DFT results

When the band of the Hf-Cl stretch of Cl bonded to Hf (one mode per cell) at the reacting site after the step Zr-O-H* + HfCl4 → Zr-O-HfCl3* + HCl (earlier: ZrCl4 binds at O-H and loses Cl as HCl, then H2O replaces the grafted group's Cl with OH, releasing HCl (three times)) on α-cristobalite SiO2(101) with 4.9 single silanols per nm² (1.6 nm² cell) is calculated with rev-vdW-DF2 (remark: the product may have lower forms), the average interatomic distance in the bonds that stretch is 2.398 angstrom. We ran r2SCAN+rVV10 on polar orthorhombic (Pca21) ZrO2 with Ce on 12.5% of the cation sites ((001) film at 0% biaxial strain, one quasi-random Zr28Ce4O64 cell, uniform polarization reversal with oxygen crossing the cation planes, through Pbcm) and found that its mean anion displacement relative to the cations is 0.760 angstrom and its effective anion charge averaged over the switching path is -2.03 e. When an In atom (bonded to 5 O; 3.15 Å from the defect) at an O vacancy holding two H (charge 0; as two H on metals; the missing O was bonded to 2 In and 1 Ga; nearest metals In at 1.8 Å, In at 2.1 Å, Ga at 2.9 Å, In at 3.2 Å and In at 3.5 Å) in a-InGaZnO (In:Ga:Zn = 10:1:1) is calculated with r2SCAN meta-GGA (remark: such values missed their lab check, which had only other elements; a learned potential made the glass), the QCC C_Q for In-115 is -250 MHz and the quadrupolar asymmetry parameter η_Q is 0.18. We ran RPBE on Al_2 on W(110)-(2×1)-O (0.5 ML, threefold hollow sites) (lowest form found, including any reaction with the surface) (remark: the same calculation in r2SCAN+rVV10 missed its lab check; it reacts with the surface, and a lower structure may well be missing) and found that its per-atom dissociation energy of the supported cluster into isolated adatoms is 0.66 eV, its energy per atom above the bulk-metal reference is -0.18 eV and its per-atom atomisation energy of the adsorbed cluster into gas-phase atoms, leaving the clean slab is 3.34 eV. When a surface Ga atom (bonded to 3 As, and to N of the adsorbate; 0.3 Å below the adsorbate-free surface's top heavy atom; one of 2 alike) beside intact adsorbed Hf(NMe2)4 on clean GaAs(110) (coverage 0.74 per nm²) is calculated with HSE06 ΔSCF on r2SCAN+rVV10 geometries (remark: its lab check passed, but had no case like this; its calibration, in a metal, may not carry over), the Ga 2p3/2 core-level binding energy (CLBE, from the surface's pre-adsorption vacuum level, aligned to one measured peak) is 1121.86 eV. When the C–Ti complex (C_Si–Ti_Si) in beta-silicon nitride (net spin 1 μB at charge +1 and 0 μB at charge 0, in a metastable form at charge +1) is calculated with HISS (remark: such values missed their lab check), the E_em for electron capture at q = +1 (vertical, if radiative) is 5.16 eV and the vertical photoionisation energy for hole release from charge state +1 is 1.47 eV. When a Si-on-Hf substitution (Si_Hf) in HZO in #7 (net spin 1 μB at charge -1 and 0 μB at charge -2) is calculated with r2SCAN meta-GGA, the generalized coordinate change ΔQ, charge states -1/-2 is 2.33 amu^½ Å and the maximum atomic displacement between charge states -1 and -2 is 0.19 angstrom. We ran r2SCAN+rVV10 on W(NtBu)2(NMe2)2 adsorbed on fluorinated rutile SnO2(110), with 4.7 terminal F and 4.7 bridging F per nm² (coverage 0.58 per nm², intact) (remark: the gap nearly closes, so it's sensitive to the cell and method) and found that its net Bader charge of the adsorbate is 1.76 e, its E_vac(after adsorption) − E_vac(before adsorption) is -3.70 eV and its absolute value of the Hirshfeld magnetic moment on the adsorbate is 1.95 μB.